ordered In0.5Al0.5Se (space group No. 15), free carriers (electrons) / HSE06 + spin-orbit coupling / thermoelectric power at 300 K and a carrier density of 1e+18 cm⁻³ -332 μV K⁻¹ / thermoelectric power at 300 K and a carrier density of 1e+19 cm⁻³ -152 μV K⁻¹ / thermoelectric power at 300 K and a carrier density of 1e+20 cm⁻³ -46 μV K⁻¹